At the PET-OMAD-S (machine-learned potential) level, ordered W0.75Mo0.25 (space group C2/m) (ordered R-3m structure) shows a relative energy E_rel (reference: P2/m ordering) of 0.092 meV atom⁻¹.
At the LAK level, F3Li2Na (space group P2_1/m) (remark: doubtful: it includes the strain energy of another functional's geometry) shows a relative energy E_rel (reference: P2/m ordering) of -18.36 meV atom⁻¹.
According to PBE, NbO5Ta (space group P2_1/m) (remark: doubtful: it includes the strain energy of another functional's geometry) has a relative energy E_rel (reference: P2/m ordering) of 1.239 meV atom⁻¹.
At the PBE level, ordered Sn0.5Ge0.25Si0.25O2 (space group Pm) (remark: doubtful: it includes the strain energy of another functional's geometry) shows a relative energy E_rel (reference: P2/m ordering) of 3.112 meV atom⁻¹.
At the AM05 level, ordered YGa0.5Al0.5N2 (space group Imma) (Imma chemical order, 46% hetero-pairs) (remark: doubtful: it includes the strain energy of another functional's geometry) shows a relative energy E_rel (reference: P2/m ordering) of 8.037 meV atom⁻¹.
According to SCAN, ordered Ta0.5Nb0.5W (space group C2/m) (C2/m chemical order, 67% hetero-pairs) (remark: doubtful: it includes the strain energy of another functional's geometry) has a relative energy E_rel (reference: P2/m ordering) of -8.935 meV atom⁻¹.
At the PBEsol level, ordered Ge0.75Si0.25O2 (space group C2/m) (remark: doubtful: it includes the strain energy of another functional's geometry) shows a relative energy E_rel (reference: P2/m ordering) of -2.807 meV atom⁻¹.
At the WC level, ordered Ta1.5Nb0.5C (space group P2_1/m) (remark: doubtful: it includes the strain energy of another functional's geometry) shows a relative energy E_rel (reference: P2/m ordering) of -0.105 meV atom⁻¹.
According to PET-MAD-S 1.6 (machine-learned potential), ordered HfTa0.5Nb0.5C2 (space group Cmmm) has a relative energy E_rel (reference: P2/m ordering) of 14.94 meV atom⁻¹.
According to MACE-MPA-0 (machine-learned potential), BiSbTe3 (space group P2_1/m) (remark: doubtful: it includes the strain energy of another functional's geometry) has a relative energy E_rel (reference: P2/m ordering) of 1.045 meV atom⁻¹.
At the PET-OMAD-S (machine-learned potential) level, C3HfTa2 (space group C2/m) shows a relative energy E_rel (reference: P2/m ordering) of -9.926 meV atom⁻¹.
At the SevenNet-0 (machine-learned potential) level, NbMo3 (space group C2/m) (R-3m order) shows a relative energy E_rel (reference: P2/m ordering) of 8.743 meV atom⁻¹.